LAK on r2SCAN geometries predicts that a Zn atom (neighbours O at 2.01, 2.01 and 2.13 Å; nearest metal Ga at 2.68 Å; 3.33 Å from the defect) at an O vacancy holding one H (charge 0; as H on metal; the missing O was bonded to 2 Ga and 2 Zn; nearest metals Ga at 1.8 Å, Zn at 2.6 Å, Zn at 2.8 Å, Zn at 3.3 Å and Ga at 3.4 Å) in a-GaZnO (Ga:Zn = 1:2) (remark: a learned potential made the glass; this form is never the stable one in HSE06) has an integrated s spin density within the atom's PAW sphere of 0.058 electrons, an on-site p spin magnetisation within the PAW radius of 0.053 electrons and a n_d↑ − n_d↓ in the atom's PAW sphere of 0.010 electrons.
DFT (r2SCAN) gives an O atom (bonded to 2 In and 1 Ga; 2.77 Å from the defect) at an O vacancy holding one H (charge -1; as H on metal; the missing O was bonded to 3 In; nearest metals In at 1.5 Å, In at 2.2 Å, Ga at 2.5 Å, In at 2.7 Å and In at 3.5 Å) in a-InGaZnO (In:Ga:Zn = 3:1:2) (remark: not checked against measurements; a learned potential made the glass; it may ionize in a larger cell; metals trap two of the electrons, and in HSE06 such forms are almost never as stable as charge +1; includes a lasting rearrangement of the glass; without the cell's charged background, about 0.2 eV higher per unit of positive charge; with the core hole its sign may differ) an initial-state chemical shift of the O 1s binding energy from its mean in the defect-free film of 0.03 eV and an initial-state O 1s core-level binding energy shift relative to the same atom in the defect-free structure of 0.09 eV.
RPBE predicts that wolfram (W) [No. 229] (in shear on (123) along [11-1], other stresses relaxed) (remark: not checked against measurements) has an engineering shear strain at peak shear stress of 21 %.
rev-vdW-DF2 + harmonic transition-state theory predicts that H diffusing outward at the Si-terminated (111) surface of TiSi2 in the C54 structure (axes a < b < c, 1.5 H atoms/nm², from its most stable site 2.15 to 4.3 Å deep to that up to 2.15 Å deep, no tunneling) (remark: not checked against measurements; the clean surface is partly reconstructed) has a common logarithm of the first-order rate constant (s⁻¹) at 200 °C of 9.4, a common logarithm of the first-order rate constant (s⁻¹) at 300 °C of 10.1 and a common logarithm of the first-order rate constant (s⁻¹) at 400 °C of 10.6.
r2SCAN-D4//ωB97X-D3(BJ) predicts that the gas-phase ion-pair formation e⁻ + GaCl2(OMe) → GaCl(OMe)⁺ + Cl⁻ + e⁻ (remark: not checked against measurements) has a thermochemical onset at 0 K of 8.47 eV.
hybrid DFT (HSE06) gives F on O's site in amorphous In-Ga-Zn oxide (In:Ga:Zn = 2:2:1) (at an O site originally bonded to Ga at 1.86 Å, In at 2.09 Å, In at 2.23 Å) (remark: a learned potential made the glass; not checked against measurements; one site in one model) a (+1/-1) CTL below the CBM of -0.69 eV.
PBE0-D3(BJ)//ωB97X-D3(BJ) gives the gas-phase dissociative electron attachment e⁻ + InMe2F → InMe2 + F⁻ (remark: not checked against measurements) a thermochemical onset at 0 K of 1.84 eV.
r2SCAN+rVV10 predicts that an isolated slab with 7 metal-atom layers built from bulk P42/nmc HfO2 in the (001) orientation (indexed on a 3.6 × 3.6 × 5.2 Å cell, bare) (remark: not checked against measurements) has a mean cation–O bond length for 2-coordinate O at the surface of 2.02 Å, an average Bader charge of 2-fold coordinated surface O of -1.26 e, a mean cation–O bond length for 4-coordinate O at the surface of 2.24 Å, an average Bader charge of 4-fold coordinated surface O of -1.33 e, a mean cation–O bond length for 3-coordinate O at the surface of 2.13 Å and an average Bader charge of 3-fold coordinated surface O of -1.33 e.
scalar-relativistic Hartree-Fock predicts that the vanadium–lutetium neutral-atom pair in isolation (lowest electronic state found, relative to the separate atoms) (remark: not checked against measurements) has an interatomic potential energy U(r) at r = 0.3 Å of 9122.3 eV, an interatomic potential energy U(r) at r = 0.35 Å of 6065.5 eV, an interatomic potential energy U(r) at r = 0.4 Å of 4121.5 eV, an interatomic potential energy U(r) at r = 0.45 Å of 2855.2 eV, an interatomic potential energy U(r) at r = 0.5 Å of 2030.8 eV and an interatomic potential energy U(r) at r = 0.6 Å of 1099.4 eV.
DFT (r2SCAN) gives a Ga atom (bonded to 4 O; 3.85 Å from the defect) at an O vacancy holding one H (charge -1; as H on metal; the missing O was bonded to 2 Ga and 1 Zn; nearest metals Zn at 1.2 Å, Ga at 1.8 Å, Ga at 2.2 Å, Zn at 3.1 Å and Zn at 3.6 Å) in a-InGaZnO (In:Ga:Zn = 1:3:2) (remark: not checked against measurements; a learned potential made the glass; metals trap two of the electrons, and in HSE06 such forms are almost never as stable as charge +1; includes a lasting rearrangement of the glass; without the cell's charged background, about 0.2 eV higher per unit of positive charge; with the core hole its sign may differ) an initial-state chemical shift of the Ga 1s binding energy from its mean in the defect-free film of -0.19 eV and an initial-state Ga 1s core-level binding energy shift relative to the same atom in the defect-free structure of -0.18 eV.
rev-vdW-DF2 gives the elementary step *SiCl2OC(CH3)(CHC(CH3)(O)) → *acac + *SiCl2 over PtSi(011) (Si-terminated, cell with b < a < c) (acac: acetylacetonate) (remark: not checked against measurements) a surface reaction energy ΔE, each adsorbate in its own cell of 0.80 eV.
PBE0-D3(BJ)//ωB97X-D3(BJ) gives the gas-phase dissociative ionization e⁻ + TeCl(OiPr) → Te(OiPr) + Cl⁺ + 2 e⁻ (remark: not checked against measurements) a thermochemical onset at 0 K of 15.73 eV.
transition-state theory on rev-vdW-DF2//r2SCAN+rVV10 gives the reaction [C2H3O2]* + MoOF4 → F* + [C2H3O2]MoOF3 at a full inhibitor layer of acetic acid (bound by AcOH + OH* → C2H3O2* + H2O; 3.4 per nm²) on amorphous SiO2 with 4.1 OH/nm² (1.45 nm² cell, gas at 10 Pa) (remark: not checked against measurements; from a constrained structure, not a true saddle; one patch of a glass that a learned potential made; the slab has a lower form; with estimated vibrations) a log10 of the site-normalised net rate (s⁻¹) at 250 °C, parallel reactions not considered of 1.0, a log10 of the site-normalised net rate (s⁻¹) at 400 °C, parallel reactions not considered of 0.6 and a log10 of the site-normalised net rate (s⁻¹) at 550 °C, parallel reactions not considered of 0.4.
hybrid DFT (HSE06) gives V_O defect in amorphous In-Ga oxide, In/Ga = 1/1 (180-atom sample no. 5) (remark: a learned potential made the glass; not checked against measurements) a percolation barrier for migration, referenced to the deepest site, charge +2 of 0.91 eV.
ωB97M-V//r2SCAN+rVV10 predicts that the reaction Zr* + 4 F* + 3 HCOOH(g) → Zr vacancy + ZrF(HCOO)3(g) + 3 HF(g) at a top Zr atom (originally bonded to 6 F) on beta-ZrF4 (100) (1.54 nm² cell) (remark: r2SCAN+rVV10 missed its lab check on which materials etch) has a net reaction energy per atom removed of 3.95 eV.
optB88-vdW//rev-vdW-DF2 gives CH3C(O)NCH2 adsorbed on the Ru (10-15) facet (remark: the same calculation in rev-vdW-DF2 missed its lab check on binding energies) a Gibbs free energy change on adsorption (harmonic) at 200 °C and 10 Pa of -1.79 eV, a Gibbs free energy change on adsorption (harmonic) at 300 °C and 10 Pa of -1.51 eV and a Gibbs free energy change on adsorption (harmonic) at 400 °C and 10 Pa of -1.22 eV.